Computed values

CHNH(ads) → CH(ads) + NH(ads) on Ru(10-15) by r²SCAN+rVV10//rev-vdW-DF2 (remark: not checked against measurements) → reaction energy for separately adsorbed reactants and products -0.62 eV